Computed values

compound  system  theory  remark  result
bare copper(111)  reaction C4H3S* + H2 → thiophene + H* at a full inhibitor layer of thiophene (bound by thiophene → C4H3S* + ½ H2; 4.7 per nm²), slab cell with a surface area of 1.48 nm²  r2SCAN+rVV10  -  zero-point correction to the activation energy measured from the separated reactants 0.04 eV
monoclinic HfO2(-111) hydroxylated to 2.3 OH/nm² at terminal sites and 2.3 OH/nm² at bridging sites  reaction [C6H6N]* + HfCl4 → Cl* + [C6H6N]HfCl3 at a full inhibitor layer of aniline (bound by aniline + OH* → C6H6N* + H2O; 4.6 per nm²), less one molecule per cell,, supercell area 1.31 nm², p_gas = 10 Pa  transition-state theory on r2SCAN+rVV10  not checked against measurements; with estimated vibrations  Arrhenius activation energy of the gaseous product's desorption step, 250 °C 1.07 eV; log10 of the attempt frequency for desorption of the volatile product in s⁻¹ at 250 °C 19.9; log10 of the first-order rate constant for desorption of the gaseous product in s⁻¹ at 250 °C 9.6
amorphous WO3 with 4.1 × 10¹⁴ OH/cm² (model of W native oxide)  reaction O-H* + Ru(PhEt)(Et-chd) → O-Ru(PhEt)(Et-chd·H)* (Ru(PhEt)(Et-chd) = (1-ethyl-1,4-cyclohexadiene)(ethylbenzene)ruthenium), supercell area 1.46 nm², p_gas = 10 Pa  transition-state theory on optB88-vdW//r2SCAN+rVV10  r2SCAN+rVV10 missed its lab check on sticking probabilities; a higher saddle may lie on the way; a lower path may exist; an electron probably moves on adsorption; an upper limit; crowded by its periodic images; one patch of a glass that a learned potential made; the adsorbed molecule is an ion; the product can fall back, so it assumes a further step that takes 1 s; with estimated vibrations  log10 of the net rate per site in s⁻¹ at 150 °C, ignoring competing reactions -2.0; log10 of the net rate per site in s⁻¹ at 250 °C, ignoring competing reactions -0.3; log10 of the net rate per site in s⁻¹ at 350 °C, ignoring competing reactions -0.9; log10 of the net rate per site in s⁻¹ at 450 °C, ignoring competing reactions -2.7
fluorine-functionalized amorphous SiO2 at a coverage of 4.1 F/nm²  reaction RuCp2 → Ru(C5H5)* + C5H5* (opening one of the surface's Si-O bonds; RuCp2 = bis(cyclopentadienyl)ruthenium), supercell area 1.45 nm², p_gas = 10 Pa  transition-state theory on ωB97M-V//r2SCAN+rVV10  r2SCAN+rVV10 missed its lab check on sticking probabilities; one patch of a glass that a learned potential made; the product can fall back, so it assumes a further step that takes 1 s; the slab has a lower form  log10 of the net rate per site in s⁻¹ at 150 °C, ignoring competing reactions -44.1; log10 of the net rate per site in s⁻¹ at 250 °C, ignoring competing reactions -38.0; log10 of the net rate per site in s⁻¹ at 350 °C, ignoring competing reactions -33.8; log10 of the net rate per site in s⁻¹ at 450 °C, ignoring competing reactions -30.8